Calculated properties

We ran PBE+D3(BJ) on a neutral Cd-on-Se antisite (site 4 of 4) in Cd3ZnSe4 [P3m1] (32-atom cell) and found that its theoretical widest gap near the Fermi level is 1.118 eV and its theoretical gap between filled and empty levels is 0.043 eV.